{"compound": "low-density a-InGaZnO4 model with ρ = 5.24 g·cm⁻³", "system": "O atom (bonded to 1 Ga and 3 Zn; to 1 Ga and 2 Zn without the defect; 3.07 Å from the defect) at an O vacancy holding one H (charge +1; as H on metal; the missing O was bonded to 2 In and 2 Zn; nearest metals Zn at 1.7 Å, In at 2.3 Å, Zn at 2.4 Å, In at 2.8 Å and Zn at 4.3 Å)", "method": "r2SCAN meta-GGA", "remark": "such values missed their lab check; a learned potential made the glass; includes a lasting rearrangement of the glass", "quadrupole coupling C_Q of ¹⁷O [MHz]": -1.69, "field-gradient asymmetry η": 0.78}
{"compound": "a-InZnO (In:Zn = 1:3)", "system": "O atom (bonded to 2 In and 2 Zn; 3.77 Å from the defect) at an O vacancy (charge +2; the missing O was bonded to 1 In and 3 Zn; nearest metals Zn at 1.9 Å, In at 2.6 Å, Zn at 2.7 Å, Zn at 2.7 Å and Zn at 3.1 Å)", "method": "r2SCAN meta-GGA", "remark": "such values missed their lab check; a learned potential made the glass", "quadrupole coupling C_Q of ¹⁷O [MHz]": 2.25, "field-gradient asymmetry η": 0.85}
{"compound": "amorphous In-Ga-Zn oxide (In:Ga:Zn = 5:1:6)", "system": "O atom (bonded to 2 In and 2 Zn; 3.66 Å from the defect) at interstitial H (charge -1; as H on metal; nearest metals In at 1.9 Å, Zn at 1.9 Å, Zn at 3.0 Å, In at 3.1 Å and In at 3.3 Å)", "method": "HSE06 on r2SCAN geometries", "remark": "such values missed their lab check; a learned potential made the glass; usually not the lowest form at this charge", "quadrupole coupling C_Q of ¹⁷O [MHz]": 2.67}
{"compound": "amorphous In-Ga-Zn oxide (In:Ga:Zn = 1:1:2)", "system": "O atom (bonded to 1 In and 3 Zn at 1.94 to 2.20 Å), defect-free, quenched sample 1", "method": "HSE06 on r2SCAN geometries", "remark": "such values missed their lab check; a learned potential made the glass; the sign means little, as η is near 1", "quadrupole coupling C_Q of ¹⁷O [MHz]": -1.74}
{"compound": "In-Ga-Zn oxide (amorphous, 4:2:3 metal atomic ratio)", "system": "O atom (bonded to 2 In and 2 Zn at 1.92 to 2.53 Å), defect-free, quenched sample 4", "method": "r2SCAN meta-GGA", "remark": "such values missed their lab check; a learned potential made the glass", "quadrupole coupling C_Q of ¹⁷O [MHz]": 3.47, "field-gradient asymmetry η": 0.47}
{"compound": "amorphous In-Ga-Zn oxide (In:Ga:Zn = 2:2:1)", "system": "O atom (bonded to 2 In and 1 Ga; to 1 In and 2 Ga without the defect; 3.38 Å from the defect) at interstitial H (charge -1; as H on metal; nearest metals Zn at 1.6 Å, In at 2.1 Å, Ga at 2.7 Å, In at 2.8 Å and In at 3.3 Å)", "method": "LAK on r2SCAN geometries", "remark": "such values missed their lab check; a learned potential made the glass; usually not the lowest form at this charge; includes a lasting rearrangement of the glass", "quadrupole coupling C_Q of ¹⁷O [MHz]": -4.13}
{"compound": "In-Ga-Zn oxide (amorphous, 1:3:2 metal atomic ratio)", "system": "O atom (bonded to 1 In and 2 Ga; 2.99 Å from the defect) at interstitial H (charge -1; as H on metal; nearest metals Zn at 1.8 Å, In at 1.9 Å, Ga at 2.7 Å, In at 3.2 Å and Ga at 3.2 Å)", "method": "LAK on r2SCAN geometries", "remark": "such values missed their lab check; a learned potential made the glass; usually not the lowest form at this charge", "quadrupole coupling C_Q of ¹⁷O [MHz]": 5.16}
{"compound": "In-Ga-Zn oxide (amorphous, 2:1:2 metal atomic ratio)", "system": "O atom (bonded to 4 In at 2.11 to 2.28 Å), defect-free, quenched sample 2", "method": "r2SCAN meta-GGA", "remark": "such values missed their lab check; a learned potential made the glass", "quadrupole coupling C_Q of ¹⁷O [MHz]": -1.58, "field-gradient asymmetry η": 0.44}
{"compound": "amorphous In-Ga-Zn oxide (In:Ga:Zn = 1:2:1)", "system": "O atom (neighbours Ga at 1.87 Å (which has 4 O), In at 2.05 Å (4 O), In at 2.22 Å (6 O); 2.31 Å from the defect) at an O vacancy holding one H (charge +1; as H on metal; the missing O was bonded to 3 In and 1 Ga; nearest metals In at 1.9 Å, In at 2.5 Å, In at 2.6 Å, Ga at 2.7 Å and Zn at 3.0 Å)", "method": "r2SCAN meta-GGA", "remark": "such values missed their lab check; a learned potential made the glass; includes a lasting rearrangement of the glass", "quadrupole coupling C_Q of ¹⁷O [MHz]": 6.58, "field-gradient asymmetry η": 0.28}
{"compound": "In-Ga-Zn oxide (amorphous, 4:1:1 metal atomic ratio)", "system": "O atom (bonded to 3 In and 1 Ga; 2.99 Å from the defect) at an O vacancy holding one H (charge +1; as H on metal; the missing O was bonded to 3 In and 1 Ga; nearest metals In at 2.2 Å, In at 2.3 Å, Zn at 2.8 Å, In at 2.8 Å and Ga at 3.3 Å)", "method": "r2SCAN meta-GGA", "remark": "such values missed their lab check; a learned potential made the glass", "quadrupole coupling C_Q of ¹⁷O [MHz]": -2.12, "field-gradient asymmetry η": 0.50}
{"compound": "amorphous In-Ga-Zn oxide (In:Ga:Zn = 10:1:1)", "system": "O atom (of a hydroxyl; neighbours In at 2.12 Å (which has 6 O), In at 2.20 Å (5 O); H at 0.968 Å; 0.97 Å from the defect) at an O vacancy holding two H (charge +2; as one H on metal and a hydroxyl; the missing O was bonded to 3 In; nearest metals In at 1.8 Å, In at 2.3 Å, In at 2.3 Å, In at 3.2 Å and In at 3.6 Å)", "method": "HSE06 on r2SCAN geometries", "remark": "such values missed their lab check; a learned potential made the glass", "quadrupole coupling C_Q of ¹⁷O [MHz]": -6.87, "field-gradient asymmetry η": 0.68}
{"compound": "In-Ga-Zn oxide (amorphous, 5:1:3 metal atomic ratio)", "system": "O atom (bonded to 2 In, 1 Ga and 1 Zn; 2.95 Å from the defect) at an O vacancy (charge +2; the missing O was bonded to 2 In and 1 Zn; nearest metals Zn at 2.2 Å, In at 2.3 Å, In at 2.7 Å, Zn at 3.2 Å and In at 3.3 Å)", "method": "HSE06 on r2SCAN geometries", "remark": "such values missed their lab check; a learned potential made the glass", "quadrupole coupling C_Q of ¹⁷O [MHz]": 3.09}
{"compound": "In-Ga-Zn oxide (amorphous, 1:3:6 metal atomic ratio)", "system": "O atom (bonded to 1 Ga and 2 Zn at 1.80 to 2.13 Å), defect-free, quenched sample 2", "method": "r2SCAN meta-GGA", "remark": "such values missed their lab check; a learned potential made the glass", "quadrupole coupling C_Q of ¹⁷O [MHz]": 3.76, "field-gradient asymmetry η": 0.74}
{"compound": "amorphous In-Zn oxide (In:Zn = 1:1)", "system": "O atom (of a hydroxyl; neighbours Zn at 1.99 Å (which has 4 O), In at 2.19 Å (4 O), In at 2.35 Å (6 O); H at 1.010 Å; 1.01 Å from the defect) at an O vacancy holding two H (charge +2; as one H on metal and a hydroxyl; the missing O was bonded to 2 In and 1 Zn; nearest metals Zn at 1.9 Å, In at 2.0 Å, In at 2.3 Å, In at 3.2 Å and In at 3.4 Å)", "method": "LAK on r2SCAN geometries", "remark": "such values missed their lab check; a learned potential made the glass", "quadrupole coupling C_Q of ¹⁷O [MHz]": -4.24, "field-gradient asymmetry η": 0.46}
{"compound": "In-Ga-Zn oxide (amorphous, 1:1:4 metal atomic ratio)", "system": "O atom (bonded to 1 Ga and 2 Zn; 3.59 Å from the defect) at an O vacancy holding one H (charge +1; as H on metal; the missing O was bonded to 1 In and 3 Zn; nearest metals Zn at 1.7 Å, Zn at 1.9 Å, In at 2.2 Å, Zn at 2.5 Å and Ga at 3.6 Å)", "method": "LAK on r2SCAN geometries", "remark": "such values missed their lab check; a learned potential made the glass; the sign means little, as η is near 1", "quadrupole coupling C_Q of ¹⁷O [MHz]": -4.41}
{"compound": "In2O3 (amorphous)", "system": "O atom (bonded to 4 In at 2.10 to 2.36 Å), defect-free, quenched sample 4", "method": "HSE06 on r2SCAN geometries", "remark": "such values missed their lab check; a learned potential made the glass", "quadrupole coupling C_Q of ¹⁷O [MHz]": 2.71}